Calculated properties

r²SCAN with HSE06 band edges predicts that a P substitutional on Si in K-phase YSiO2N [C2/c] (Wyckoff position 8f (0.08, 0.17, 0.63), at the chemical potential limit most favorable to the defect) (remark: further charges may be stable; By its imaginary polar vibration the perfect crystal would distort at 0 K, and these numbers are for the undistorted form) has a formation energy with Fermi level at valence band top (charge +1) of -3.01 eV and a formation energy with Fermi level at valence band top (charge -1) of 5.79 eV. r²SCAN with HSE06 band edges gives a Zn substitutional on Si in sinoite (disilicon dinitride oxide) (at the chemical potential limit most favorable to the defect) a formation energy with Fermi level at valence band top (charge -1) of 6.97 eV and a formation energy with Fermi level at valence band top (charge -2) of 9.55 eV. r²SCAN with HSE06 band edges predicts that a Na monovacancy in hexagonal Mg1 Na6 S4 [P63mc] (Wyckoff position 6c at (0.47, 0.53, 0.33), growth conditions giving the defect its lowest formation energy) (remark: further charges may be stable) has a formation energy with Fermi level at valence band top (charge 0) of 0.97 eV and a formation energy with Fermi level at valence band top (charge -1) of 2.06 eV. r²SCAN+rVV10 with HSE06 band edges predicts that a N substitutional on P in triclinic Ag1 P15 [P-1] (Wyckoff 2i, x = 0.37, y = 0.55, z = 0.63, growth conditions giving the defect its lowest formation energy) has a formation energy with Fermi level at valence band top (charge 0) of 1.18 eV. r²SCAN+rVV10 with HSE06 band edges gives a La substitutional on Ba in tetragonal Ba2 Ge1 S10 Sb4 [P42/mbc] (at the chemical potential limit most favorable to the defect) (remark: further charges may be stable) a formation energy with Fermi level at valence band top (charge +1) of -0.67 eV and a formation energy with Fermi level at valence band top (charge -1) of 2.15 eV. r²SCAN with HSE06 band edges gives a F substitutional on O in ilmenite-type zinc metatitanate (at the chemical potential limit most favorable to the defect) (remark: further charges may be stable) a formation energy with Fermi level at valence band top (charge +1) of -3.09 eV and a formation energy with Fermi level at valence band top (charge 0) of 0.79 eV. r²SCAN with HSE06 band edges gives a Ti monovacancy in sphene (calcium titanosilicate) [C2/c] (at the chemical potential limit most favorable to the defect) a formation energy with Fermi level at valence band top (charge +4) of 0.43 eV, a formation energy with Fermi level at valence band top (charge +3) of 1.52 eV, a formation energy with Fermi level at valence band top (charge +2) of 2.97 eV, a formation energy with Fermi level at valence band top (charge +1) of 4.42 eV, a formation energy with Fermi level at valence band top (charge 0) of 6.41 eV and a formation energy with Fermi level at valence band top (charge -1) of 8.42 eV. r²SCAN+rVV10 with HSE06 band edges predicts that interstitial H in orthorhombic copper(I) dicyanamide [Cmcm] (at the chemical potential limit most favorable to the defect) has a formation energy with Fermi level at valence band top (charge +1) of 0.26 eV, a formation energy with Fermi level at valence band top (charge 0) of 1.24 eV and a formation energy with Fermi level at valence band top (charge -1) of 3.10 eV. r²SCAN with HSE06 band edges predicts that a C substitutional on As in chalcopyrite magnesium silicon arsenide (at the chemical potential limit most favorable to the defect) (remark: further charges may be stable) has a formation energy with Fermi level at valence band top (charge 0) of 2.90 eV and a formation energy with Fermi level at valence band top (charge -1) of 3.09 eV. r²SCAN with HSE06 band edges predicts that an O substitutional on P in orthorhombic As1 Mg1 P1 Si1 [I212121] (at the chemical potential limit most favorable to the defect) has a formation energy with Fermi level at valence band top (charge +1) of 1.43 eV, a formation energy with Fermi level at valence band top (charge 0) of 2.38 eV and a formation energy with Fermi level at valence band top (charge -1) of 3.58 eV. r²SCAN with HSE06 band edges gives a Cl substitutional on S in marcasite iron disulphide (at the chemical potential limit most favorable to the defect) a formation energy with Fermi level at valence band top (charge +1) of 0.87 eV, a formation energy with Fermi level at valence band top (charge 0) of 2.01 eV, a formation energy with Fermi level at valence band top (charge -1) of 3.74 eV, a formation energy with Fermi level at valence band top (charge -2) of 6.17 eV and a formation energy with Fermi level at valence band top (charge -3) of 8.73 eV. r²SCAN with HSE06 band edges predicts that a Se antisite on the Al site in monoclinic ordered AgAlSe1.5S0.5 [C2] (at the chemical potential limit most favorable to the defect) has a formation energy with Fermi level at valence band top (charge +1) of 1.12 eV, a formation energy with Fermi level at valence band top (charge 0) of 1.93 eV, a formation energy with Fermi level at valence band top (charge -1) of 3.21 eV, a formation energy with Fermi level at valence band top (charge -2) of 5.49 eV and a formation energy with Fermi level at valence band top (charge -3) of 7.87 eV. r²SCAN with HSE06 band edges predicts that a Cl substitutional on O in trigonal ordered Ge0.75Si0.25O2 [P3221] (Wyckoff position 6c at (0.19, 0.55, 0.92), growth conditions giving the defect its lowest formation energy) (remark: further charges may be stable) has a formation energy with Fermi level at valence band top (charge +1) of -2.00 eV, a formation energy with Fermi level at valence band top (charge 0) of 2.42 eV and a formation energy with Fermi level at valence band top (charge -1) of 6.65 eV. r²SCAN+rVV10 with HSE06 band edges predicts that interstitial Li in HfS2 [R-3m] (in the growth that favours it most) has a formation energy with Fermi level at valence band top (charge +1) of -1.77 eV and a formation energy with Fermi level at valence band top (charge 0) of -0.01 eV. r²SCAN+rVV10 with HSE06 band edges gives Sn on Ga's site in zinc-blende GaSb [F-43m] (in the growth that favours it most) (remark: further charges may be stable) a formation energy with Fermi level at valence band top (charge +1) of 0.02 eV, a formation energy with Fermi level at valence band top (charge 0) of 0.89 eV and a formation energy with Fermi level at valence band top (charge -1) of 2.13 eV. r²SCAN with HSE06 band edges gives Bi vacancy in CaBiO3 [P21/c] (site 2a at 0 0 0, in equilibrium with the phases into which the crystal would decompose) (remark: further charges may be stable; The perfect crystal gains by a distortion that a defect or a carrier set off in another calculation, so it is probably unstable at 0 K, and these numbers are for the undistorted form) a formation energy with Fermi level at valence band top (charge +3) of -0.70 eV, a formation energy with Fermi level at valence band top (charge +1) of 0.66 eV and a formation energy with Fermi level at valence band top (charge -1) of 1.87 eV. r²SCAN+rVV10 with HSE06 band edges predicts that a Ge monovacancy in orthorhombic Ge4 Se9 [Pca21] (Wyck. 4a, frac. coords. 0.17 0.81 0.92, most defect-favoring growth limit) (remark: further charges may be stable) has a formation energy with Fermi level at valence band top (charge 0) of 1.25 eV, a formation energy with Fermi level at valence band top (charge -1) of 2.77 eV and a formation energy with Fermi level at valence band top (charge -2) of 4.32 eV. r²SCAN+rVV10 with HSE06 band edges predicts that a Hg monovacancy in orthorhombic Cd2 Hg1 Se1 Te2 [Cmc21] (at the chemical potential limit most favorable to the defect) has a formation energy with Fermi level at valence band top (charge +4) of 2.38 eV, a formation energy with Fermi level at valence band top (charge +3) of 1.86 eV, a formation energy with Fermi level at valence band top (charge +2) of 1.54 eV, a formation energy with Fermi level at valence band top (charge +1) of 1.75 eV, a formation energy with Fermi level at valence band top (charge 0) of 1.59 eV and a formation energy with Fermi level at valence band top (charge -1) of 2.17 eV. r²SCAN+rVV10 with HSE06 band edges predicts that a Ni substitutional on Ge in rhombohedral ordered Sn0.5Ge0.5Te [R3m] (at the chemical potential limit most favorable to the defect) has a formation energy with Fermi level at valence band top (charge 0) of 0.68 eV and a formation energy with Fermi level at valence band top (charge -2) of 0.96 eV. r²SCAN with HSE06 band edges predicts that Al on Si's site in AgCuCdSiS4 [I-4] (in the growth that favours it most) has a formation energy with Fermi level at valence band top (charge 0) of 1.18 eV and a formation energy with Fermi level at valence band top (charge -1) of 1.34 eV. r²SCAN with HSE06 band edges gives an Al substitutional on Ti in tetragonal O4 Sn1 Ti1 [I41md] (at the chemical potential limit most favorable to the defect) (remark: further charges may be stable) a formation energy with Fermi level at valence band top (charge +1) of 2.06 eV, a formation energy with Fermi level at valence band top (charge 0) of 1.56 eV and a formation energy with Fermi level at valence band top (charge -1) of 2.12 eV. r²SCAN with HSE06 band edges predicts that a Te monovacancy in tetragonal ordered Ba0.5Sr0.5AgTeF [P4mm] (Wyck. 1a, frac. coords. 0 0 0.81, most defect-favoring growth limit) (remark: further charges may be stable) has a formation energy with Fermi level at valence band top (charge -4) of 11.58 eV. r²SCAN with HSE06 band edges gives an Al substitutional on Zn in monoclinic ordered Hg0.5Zn0.5S [Cm] (Wyck. 2a, frac. coords. 0.49 0 0.48, most defect-favoring growth limit) a formation energy with Fermi level at valence band top (charge +1) of -1.05 eV and a formation energy with Fermi level at valence band top (charge 0) of 0.46 eV. r²SCAN with HSE06 band edges gives interstitial Bi in Bi2O2(SO4) [C2/c] (in the growth that favours it most) a formation energy with Fermi level at valence band top (charge +3) of -1.21 eV, a formation energy with Fermi level at valence band top (charge +2) of 1.06 eV, a formation energy with Fermi level at valence band top (charge +1) of 2.75 eV, a formation energy with Fermi level at valence band top (charge 0) of 5.95 eV and a formation energy with Fermi level at valence band top (charge -1) of 9.11 eV.